When hexagonal yttrium heptatantalate [P-6c2, no. 188] ((0001) in-plane biaxial strain of +1.5%) is calculated with DFT-PBEsol, the lowest zone-center optical phonon frequency (negative if imaginary) is 38.99 cm^-1, the average electronic part of the relative permittivity is 5.574, the polarization-averaged long-wavelength refractive index is 2.361 and the birefringence (ne − no) is 0.049.
We ran PET-OMat-S (machine-learned potential) on orthorhombic ZnAuCuPd2 [Cmcm, no. 63] and found that its lowest zone-center optical phonon frequency (negative if imaginary) is 60.55 cm^-1.
We ran rVV10 on C16H15 [P-1] and found that its lowest zone-center optical phonon frequency (negative if imaginary) is 49.98 cm^-1.
We ran PET-MAD-S 1.6 (machine-learned potential) on tetragonal Ru2ScAs2 [I4/mmm, no. 139] and found that its lowest zone-center optical phonon frequency (negative if imaginary) is 118.7 cm^-1.
When C2N4O4S3 [C2/c] (at 1.5 GPa) is calculated with r2SCAN+D3(BJ), the lowest zone-center optical phonon frequency (negative if imaginary) is 53.13 cm^-1.
When Ti3MoSi4 [Pmmm] is calculated with PET-MAD-S 1.6 (machine-learned potential), the lowest zone-center optical phonon frequency (negative if imaginary) is -76.28 cm^-1.
We ran DFT-PBEsol on orthorhombic Ge2N2O [Cmc21, no. 36] and found that its lowest zone-center optical phonon frequency (negative if imaginary) is 135.2 cm^-1, its average electronic part of the relative permittivity is 4.105 and its polarization-averaged long-wavelength refractive index is 2.026. Experiment gives Ge2N2O (phase not stated) a refractive index of 1.8 (film, GeO2 layer nitrided by long ammonia anneal).
When rhombohedral Zn4PbS3Se2 [R3m, no. 160] is calculated with MACE-MPA-0 (machine-learned potential), the lowest zone-center optical phonon frequency (negative if imaginary) is 15.59 cm^-1.
We ran SevenNet-l3i5 (machine-learned potential) on monoclinic NiCo2Fe [P2/m, no. 10] and found that its lowest zone-center optical phonon frequency (negative if imaginary) is 86.89 cm^-1.
We ran DFT-PBEsol on tetragonal AlCoCr [I4mm, no. 107] and found that its lowest zone-center optical phonon frequency (negative if imaginary) is 248.0 cm^-1.
We ran MACE-MPA-0+D3(BJ) (machine-learned potential) on monoclinic SnMgN2O8 [C2/m, no. 12] and found that its lowest zone-center optical phonon frequency (negative if imaginary) is -221.5 cm^-1.
When a sheet of zirconium silicon telluride (uniaxially strained by +3% along a shortest lattice vector, transverse dimensions unchanged) is calculated with CHGNet 0.3.0 (machine-learned potential), the lowest zone-center optical phonon frequency (negative if imaginary) is -59.23 cm^-1.
When orthorhombic HfS5 [Cmcm, no. 63] is calculated with MACE-MPA-0+D3(BJ) (machine-learned potential), the lowest zone-center optical phonon frequency (negative if imaginary) is -175.8 cm^-1.
When hexagonal Ga2La [P6/mmm, no. 191] is calculated with DFT-PBEsol, the lowest zone-center optical phonon frequency (negative if imaginary) is 49.82 cm^-1.
We ran MACE-MPA-0 (machine-learned potential) on tetragonal CuRu2Zr3 [P4/mmm, no. 123] and found that its lowest zone-center optical phonon frequency (negative if imaginary) is 59.70 cm^-1.
We ran hybrid DFT (HSE06) on tetragonal Pt6TaMg [P4/mmm, no. 123] and found that its lowest zone-center optical phonon frequency (negative if imaginary) is 93.58 cm^-1.
We ran DFT (r2SCAN) on a sheet of aluminum monoselenide (-1% equibiaxial in-plane strain) and found that its lowest zone-center optical phonon frequency (negative if imaginary) is 63.25 cm^-1.
When trigonal Al5CuAgPt [P3m1, no. 156] is calculated with MACE-MPA-0 (machine-learned potential), the lowest zone-center optical phonon frequency (negative if imaginary) is 46.65 cm^-1.
When monoclinic C10H6B2F4N4 [C2/m, no. 12] is calculated with rVV10, the lowest zone-center optical phonon frequency (negative if imaginary) is 58.81 cm^-1.
When monoclinic Pt3Fe8Mn [P2/m, no. 10] is calculated with DFT (r2SCAN) (remark: not the ground state; doubtful: it relaxed to a cell whose proportions differ from the given one's by over 8%), the lowest zone-center optical phonon frequency (negative if imaginary) is 60.31 cm^-1.
We ran PET-OMat-S (machine-learned potential) on tetragonal ordered HgS0.4Te0.6 [I-4m2, no. 119] and found that its lowest zone-center optical phonon frequency (negative if imaginary) is 13.96 cm^-1.
When orthorhombic GaIn3P2Sb2 [Amm2, no. 38] is calculated with MACE-MPA-0 (machine-learned potential), the lowest zone-center optical phonon frequency (negative if imaginary) is 40.61 cm^-1.
We ran DFT-PBEsol on tetragonal FeBeSi [I4mm, no. 107] and found that its lowest zone-center optical phonon frequency (negative if imaginary) is 332.5 cm^-1.
We ran DFT-PBEsol on tetragonal PdIr2Zr [P4/mmm, no. 123] and found that its lowest zone-center optical phonon frequency (negative if imaginary) is 127.5 cm^-1.
We ran SevenNet-0 (machine-learned potential) on RbKNaAgF6 [F-43m] and found that its lowest zone-center optical phonon frequency (negative if imaginary) is -63.52 cm^-1.
We ran DFT (r2SCAN) on tetragonal PdRu3V8 [P4/mmm, no. 123] (remark: doubtful) and found that its lowest zone-center optical phonon frequency (negative if imaginary) is 62.19 cm^-1.
When rhombohedral In4Te2SeS [R3m, no. 160] is calculated with PET-OMat-S+D3(BJ) (machine-learned potential), the lowest zone-center optical phonon frequency (negative if imaginary) is 19.96 cm^-1.
When tetragonal silica [I41/amd, no. 141] (+0.5% [100] uniaxial strain) is calculated with DFT-PBEsol, the lowest zone-center optical phonon frequency (negative if imaginary) is -29.58 cm^-1, the average electronic part of the relative permittivity is 1.890 and the polarization-averaged long-wavelength refractive index is 1.375. When unstrained SiO2 (amorphous) is measured, the electronic permittivity is 2.25. When unstrained SiO2 (quartz, P3121) is measured, the refractive index is 1.553 (at 589.3 nm, 293 K).
We ran GFN1-xTB (tight binding) on TaRu7 [Fm-3m] and found that its lowest zone-center optical phonon frequency (negative if imaginary) is 59.46 cm^-1.
We ran PET-OMat-S (machine-learned potential) on LuScS2 [P-3m1] and found that its lowest zone-center optical phonon frequency (negative if imaginary) is 44.36 cm^-1.
When monoclinic Al2Ga2NP3 [Cm, no. 8] is calculated with DFT-PBEsol, the lowest zone-center optical phonon frequency (negative if imaginary) is 86.35 cm^-1.
When orthorhombic In2TaO4 [Imma, no. 74] is calculated with SevenNet-0 (machine-learned potential) (remark: doubtful: it relaxed to a cell whose proportions differ from the given one's by over 8%), the lowest zone-center optical phonon frequency (negative if imaginary) is -162.4 cm^-1.